First-principles data

Formula	Space group	System	Theory	Result
Zr3Ni6Be2	Im-3m	(100) surface, no spin	DFT (r2SCAN)	γ_surf 2.3 J/m²
trigonal yttrium oxide sulfide	-	chlorine on the sulfur site	the study of a defect (r2SCAN, against HSE06's band edges)	ΔE_f of the defect at midgap under optimal growth conditions for its formation -1.29 eV